a-HfO₂ functionalized with OH at 6.7 groups/nm², surface Hf atom (bonded to 6 O, and to N of the adsorbate; 3.2 Å below the adsorbate-free surface's top heavy atom) beside intact adsorbed NMe3, coverage = 0.84/nm2; PBEsol ΔSCF on r2SCAN+rVV10 geometries (remark: its lab check passed, but had no case like this; one small patch, and a learned potential made the glass; less sure for a transition metal in a compound); E_B(Hf 4f7/2) − E_B(substrate Hf 4f7/2) 0.22 eV